Sn (C2/m) by r2SCAN → density 5.70 g/cc, decomposition energy ΔE_d (compound minus competing phases) 49 meV per atom, crystal binding energy relative to isolated atoms 3.21 eV atom⁻¹, DOS(E_F) 0.11 per eV per atom; vs experiment: Sn (I41/amd): cohesive energy 3.12 eV per atom (0 K); Sn (white, I41/amd): density 7.304 g/cm³ (293.15 K)
rhombohedral Co3Sb4O6F6 (#146) by r²SCAN+U → density 5.31 g/cc, decomposition energy ΔE_d (compound minus competing phases) -7 meV per atom
orthorhombic TaB4 (#63) by r2SCAN → density 9.05 g/cc, crystal binding energy relative to isolated atoms 6.87 eV atom⁻¹, DOS(E_F) 0.208 per eV per atom
tetragonal La2PtCuSb4 (#121), spin polarization neglected by r2SCAN → density 8.23 g/cc, crystal binding energy relative to isolated atoms 4.32 eV atom⁻¹, DOS(E_F) 0.40 per eV per atom
monoclinic GdS2 (#14) by r²SCAN+rVV10 → density 5.99 g/cc, decomposition energy ΔE_d (compound minus competing phases) 1 meV per atom, crystal binding energy relative to isolated atoms 5.51 eV atom⁻¹; vs experiment: GdS2 (phase not stated): density 5.98 g/cm³ (x-ray)
C14 VBe2 by r2SCAN → density 3.94 g/cc, decomposition energy ΔE_d (compound minus competing phases) -56 meV per atom, crystal binding energy relative to isolated atoms 4.34 eV atom⁻¹, DOS(E_F) 0.53 per eV per atom; vs experiment: density 3.834 g/cm³ (X-ray density)
cubic NaFeO2 (#227) by r2SCAN → density 2.51 g/cc, crystal binding energy relative to isolated atoms 4.26 eV atom⁻¹; vs experiment: NaFeO2 (phase not stated): density 4.05 g/cm³
monoclinic Y5Fe2O12 (#12) by r²SCAN+U → density 5.16 g/cc, decomposition energy ΔE_d (compound minus competing phases) 25 meV per atom, DOS(E_F) 0.14 per eV per atom
elpasolite Cs2NaUCl6 by r²SCAN+rVV10 → density 3.85 g/cc, crystal binding energy relative to isolated atoms 3.99 eV atom⁻¹
ReCoB (Pnma), no spin by r2SCAN → density 14.48 g/cc, crystal binding energy relative to isolated atoms 6.37 eV atom⁻¹, DOS(E_F) 0.62 per eV per atom
orthorhombic V2O5 (#43) by r2SCAN → density 2.38 g/cc, crystal binding energy relative to isolated atoms 5.79 eV atom⁻¹; vs experiment: V2O5 (orthorhombic, Pmmn): cohesive energy 3802 kJ/mol (atomization energy at 0 K); V2O5 (rhombic, Pmmn): density 3.357 g/cm³ (291 K)
orthorhombic Ru2Be (#70) by LDA → density 10.52 g/cc, DOS(E_F) 0.95 per eV per atom
Ca4ZnN6 (I4/mmm), no spin by r2SCAN → density 3.28 g/cc, crystal binding energy relative to isolated atoms 4.17 eV atom⁻¹, DOS(E_F) 0.20 per eV per atom
MnTi3N4 (I4/mmm) by r2SCAN → density 5.57 g/cc, crystal binding energy relative to isolated atoms 6.15 eV atom⁻¹, DOS(E_F) 0.39 per eV per atom
triclinic Cs2Pa(O2)F5 (#1) by r2SCAN → density 5.37 g/cc, decomposition energy ΔE_d (compound minus competing phases) 74 meV per atom, crystal binding energy relative to isolated atoms 4.99 eV atom⁻¹
PdCl2 (C2/m) by r2SCAN → density 3.97 g/cc, decomposition energy ΔE_d (compound minus competing phases) 33 meV per atom, crystal binding energy relative to isolated atoms 2.87 eV atom⁻¹; vs experiment: PdCl2 (orthorhombic, Pnnm): density 4 g/cm³ (291 K); PdCl2 (phase not stated): cohesive energy 2.83 eV per atom (heats of formation)